DFT results

| compound | space group | system | method | remark | highest zone-center phonon [cm⁻¹] |
|---|---|---|---|---|---|
| Pb2Sn2S3Se | R-3m | -1.5% uniaxial strain along [0001] | PBEsol | without LO-TO splitting | 230 |